Computed values

crystal	symmetry	case	functional	remark	result
Ba2Zn2GeSn	P-6m2	-	r2SCAN+SOC	-	electronic DOS in a window of about ±0.4 eV centered on the Fermi energy 0.297 states/eV per atom
ordered W₀.₅Mo₀.₅O₂	C2/m, no. 12	-	r2SCAN+SOC	-	electronic DOS in a window of about ±0.4 eV centered on the Fermi energy 0.203 states/eV per atom
NiPtRuV	Pmmm, no. 47	Nb incorporated on the vanadium sublattice, 1 in 8	r2SCAN+SOC	-	electronic DOS in a window of about ±0.4 eV centered on the Fermi energy 0.870 states/eV per atom
Ni₂Rh₅	I4/mmm, no. 139	-	optPBE-vdW	-	electronic DOS in a window of about ±0.4 eV centered on the Fermi energy 1.581 states/eV per atom; spin polarization near the Fermi level -5.36 %; largest on-site spin moment 0.245 Bohr magnetons
TaSi6C7	R3m	N substituting for C (site 2 of 7), 4.76% N	r²SCAN	doubtful: the average over energy may be far from the value at the Fermi level itself, and can even change the other way	electronic DOS in a window of about ±0.4 eV centered on the Fermi energy 0.125 states/eV per atom
MgN₃Zr₂	Pnma, no. 62	Cu incorporated on the Mg sublattice, 1 in 8	r²SCAN	-	electronic DOS in a window of about ±0.4 eV centered on the Fermi energy 0.158 states/eV per atom
Ba₃KNb₄O₁₂	P4/mmm, no. 123	-	r²SCAN	-	electronic DOS in a window of about ±0.4 eV centered on the Fermi energy 0.230 states/eV per atom
Ni₂PdS₄	I4₁/amd, no. 141	-	TPSS	-	electronic DOS in a window of about ±0.4 eV centered on the Fermi energy 0.573 states/eV per atom
Hf₃N₇Ti₄	R3m, no. 160	-	GGA-PBEsol	-	electronic DOS in a window of about ±0.4 eV centered on the Fermi energy 0.372 states/eV per atom
BPPt₆Sr₂	R3̄m, no. 166	-	GGA-PBEsol	-	electronic DOS in a window of about ±0.4 eV centered on the Fermi energy 0.353 states/eV per atom
InZn₁₂	I4/mmm, no. 139	Ga incorporated on the Zn sublattice (site 3 of 3), 8.33% Ga	MVS	-	electronic DOS in a window of about ±0.4 eV centered on the Fermi energy 0.307 states/eV per atom
CGaTa₂ MAX phase	P6₃/mmc, no. 194	Ir incorporated on the Ta sublattice, 1 in 16	vdW-DF3-opt2	-	electronic DOS in a window of about ±0.4 eV centered on the Fermi energy 0.375 states/eV per atom
N₄NbTi₃	Pm3̄m, no. 221	-	mBEEF	-	electronic DOS in a window of about ±0.4 eV centered on the Fermi energy 0.441 states/eV per atom
Co₃Ni₅	Pmm2, no. 25	neutral Ni-site vacancy (site 2 of 5), 32-atom cell	optPBE-vdW	-	electronic DOS in a window of about ±0.4 eV centered on the Fermi energy 1.247 states/eV per atom; spin polarization near the Fermi level -64.74 %; net spin magnetisation per cell 31.28 Bohr magnetons; largest on-site spin moment 1.673 Bohr magnetons
ruthenia	P4₂/mnm, no. 136	-	r²SCAN	-	electronic DOS in a window of about ±0.4 eV centered on the Fermi energy 0.602 states/eV per atom; Voigt–Reuss–Hill shear modulus 105.8 GPa; VRH Young's modulus 282.5 GPa; second-order elastic constant C11 325.3 GPa; second-order elastic constant C12 271.2 GPa; second-order elastic constant C13 208.9 GPa
BaIrPtS₆	P312, no. 149	-	SCAN	-	electronic DOS in a window of about ±0.4 eV centered on the Fermi energy 0.768 states/eV per atom